Simulation summary

formula	symmetry	case	theory	shortest bond length of W at the dislocation core in the 0 charge state [Å]	net atomic charge of W at the dislocation core from Löwdin population analysis, charge state 0 [e]	Hirshfeld-projected atomic moment of tungsten at the dislocation core for defect charge 0 [μB]	distance of the lowest-energy site from the dislocation core centre, charge state 0 [Å]	ΔV/V (Voronoi) of its most favorable site in the clean core (q = 0) [%]
CSi	P63mc, hexagonal	W_Si at the C core of the vacancy-type Frank partial, 4H polytype, b = 1/4[0001], u = ⟨11-20⟩, stacking-fault plane (0001), lowest-energy core model found, linear defect density 1 per 12.3 Å	DFT (r2SCAN)	1.98	1.00	1.27	2.3	10.4